compound	space group	case	functional	remark	result
rhombohedral Sc3In2Ga2N7	#160	-	PET-MAD-S 1.6 (machine-learned potential)	-	ΔH_f -0.96 eV per atom
MnTiVSe4	P1	-	SCAN+rVV10	-	calculated maximum bandgap in the neighbourhood of the Fermi energy 0.295 eV; calculated HOMO-LUMO energy gap ΔE_HL 0.295 eV
tetragonal HfTiZnGa (1 0 0) surface	#119	8.2 Å film	r2SCAN+SOC	-	calculated band gap 0.00 eV
monoclinic NbVO5	#12	Sn on the Nb site, 1 in 6	rVV10	doubtful	calculated maximum bandgap in the neighbourhood of the Fermi energy 1.125 eV
tetragonal SrIr2In2	#129	neutral In on the Ir site (4-fold site), 30-atom cell	optPBE-vdW	-	DOS within ~0.4 eV of E_F 0.481 states/eV per atom
monoclinic Cd2ZnS3	#8	As on the S site (site 5 of 6), 1 in 18	PBEsol	doubtful	total magnetic moment per cell 0.344 μB; maximum site-projected spin moment 0.085 μB
tetragonal Ca4Zn3In (1 0 0) surface	#139	10.4 Å film	HSE06	-	calculated band gap 0.00 eV
ScGeO	-	slab model of the (100) surface, about 7 Å thick (on the ordered crystal's own axes), with La for the outermost Sc	PBEsol	-	calculated band gap 0.00 eV
Ba2Ag2AsSb	P-6m2	(11-20) surface, 4.7 Å film	PBEsol	-	calculated direct gap E_g,dir 0.811 eV
rhombohedral AgBr3 (10-10) surface	#166	12.1 Å film	PBEsol	-	conduction band minimum below the vacuum level 6.05 eV
cubic V6WSi	#200	-	r2SCAN+SOC	-	DOS within ~0.4 eV of E_F 0.880 states/eV per atom
PdZn5	Amm2	(110) surface, 3.5 Å film	PBEsol	-	work function 4.34 eV
rhombohedral V6Cr7	#166	Mo on the vanadium site (15-fold site), 1 in 24	mBEEF	doubtful: it includes the strain energy of another functional's geometry	substitution energy -0.06 eV
Fr2NaInF6	Fm-3m	(110) surface, 12.7 Å film	PBEsol	-	ionization energy 7.58 eV
triclinic TeSe3O	#1	As on the Se site (site 4 of 6), 1 in 18	r2SCAN+rVV10	-	substitution energy 1.23 eV
monoclinic LaY5N6	#12	-	LDA	-	calculated HOMO-LUMO energy gap ΔE_HL 0.135 eV